DFT results

* clean GaN(10$\bar{1}$0), surface Ga atom (bonded to 3 N, and to C of the adsorbate; 0.1 Å above the adsorbate-free surface's top heavy atom) beside intact adsorbed AlEt3, coverage = 1.01/nm2: PBEsol ΔSCF on r2SCAN+rVV10 geometries (remark: its lab check passed, but had no case like this; its calibration, in a metal, may not carry over; at best metastable, as a reacted form is lower) Ga 2p3/2 binding energy (referenced to the vacuum level of the adsorbate-free surface, calibrated to one measured line) 1121.63 eV
* clean GaAs(110), surface Ga atom (bonded to 3 As, and to C of the adsorbate; 0.2 Å below the adsorbate-free surface's top heavy atom) beside intact adsorbed AlEt3, coverage = 0.74/nm2: HSE06 ΔSCF on r2SCAN+rVV10 geometries (remark: its lab check passed, but had no case like this; partly dissociated, with a bond stretched by over 18%; its calibration, in a metal, may not carry over) Ga 2p3/2 binding energy (referenced to the vacuum level of the adsorbate-free surface, calibrated to one measured line) 1121.40 eV
* β-phase Ga$_2$O$_3$ (010) facet with a hydroxyl layer of 5.8 terminally bound and 5.8 bridge-bonded OH per nm², surface Ga atom (bonded to 5 O, and to C of the adsorbate; 1.6 Å below the adsorbate-free surface's top heavy atom) beside the adsorbed product of the step O-GaMe2* → O-Ga(CH2)* + CH4 (earlier: GaMe3 binds at O-H and loses Me as CH4), coverage = 0.73/nm2: HSE06 ΔSCF on r2SCAN+rVV10 geometries (remark: its lab check passed, but had no case like this; its calibration, in a metal, may not carry over; the product may have lower forms) Ga 2p3/2 binding energy (referenced to the vacuum level of the adsorbate-free surface, calibrated to one measured line) 1122.32 eV
* bare (111)-oriented palladium surface, Ga atom (in CH3Ga; bonded to C, and to 3 Pd of the surface) of reacted GaMe3 (split into CH3Ga (on Pd) and 2 × CH3 (on Pd)), coverage = 0.95/nm2: RPBE ΔSCF on r2SCAN+rVV10 geometries (remark: its lab check passed, but had no case like this; its calibration, in a metal, may not carry over; other products may be lower) Ga 2p3/2 core-level binding energy (CLBE, Fermi-level reference, aligned to one measured peak) 1116.23 eV
* bare β-Si$_3$N$_4$ (10$\bar{1}$0) surface, Ga atom (in CH3Ga; bonded to C, and to 2 N of the surface) of reacted GaMe3 (split into CH3Ga (on N) and 2 × CH3 (on Si)), coverage = 0.76/nm2: HSE06 ΔSCF on r2SCAN+rVV10 geometries (remark: its lab check passed, but had no case like this; its calibration, in a metal, may not carry over; other products may be lower) Ga 2p3/2 binding energy (referenced to the vacuum level of the adsorbate-free surface, calibrated to one measured line) 1123.91 eV
* Ir(111)-(2×2) with 0.25 ML of O in fcc sites, Ga atom (bonded to 3 Cl, and to O of the surface) of intact adsorbed GaCl3, coverage = 0.98/nm2: RPBE ΔSCF on r2SCAN+rVV10 geometries (remark: its lab check passed, but had no case like this; its calibration, in a metal, may not carry over; at best metastable, as a reacted form is lower) Ga 2p3/2 core-level binding energy (CLBE, Fermi-level reference, aligned to one measured peak) 1117.54 eV
* hydroxylated monoclinic HfO$_2$($\bar{1}$11) surface (2.3 terminal OH/nm², 2.3 bridging OH/nm²), Ga atom (bonded to 3 Cl, and to O of the surface) of intact adsorbed GaCl3, coverage = 0.76/nm2: r2SCAN ΔSCF on r2SCAN+rVV10 geometries (remark: its lab check passed, but had no case like this; its calibration, in a metal, may not carry over) Ga 2p3/2 binding energy (referenced to the vacuum level of the adsorbate-free surface, calibrated to one measured line) 1123.60 eV
* clean In$_{0.5}$Ga$_{0.5}$As(110), surface Ga atom (bonded to 3 As, and to Cl of the adsorbate; 0.4 Å below the adsorbate-free surface's top heavy atom) beside reacted SiH2Cl2 (split into ClH2Si (on As) and Cl (on Ga)), coverage = 0.69/nm2: HSE06 ΔSCF on r2SCAN+rVV10 geometries (remark: its lab check passed, but had no case like this; the alloy is an ordered stand-in; its calibration, in a metal, may not carry over; other products may be lower) Ga 2p3/2 binding energy (referenced to the vacuum level of the adsorbate-free surface, calibrated to one measured line) 1121.94 eV
* (101)-oriented α-cristobalite SiO$_2$ with a single-silanol surface concentration of 4.9 × 10¹⁴ cm⁻², Ga atom (in C2H7GaN; bonded to N and C, and to 2 O of the surface) of the adsorbed product of the step O-GaEt2* + NH3 → O-GaEt(NH2)* + C2H6 (earlier: GaEt3 binds at O-H and loses Et as C2H6), coverage = 0.61/nm2: PBEsol ΔSCF on r2SCAN+rVV10 geometries (remark: its lab check passed, but had no case like this; its calibration, in a metal, may not carry over; the product may have lower forms) Ga 2p3/2 binding energy (referenced to the vacuum level of the adsorbate-free surface, calibrated to one measured line) 1123.36 eV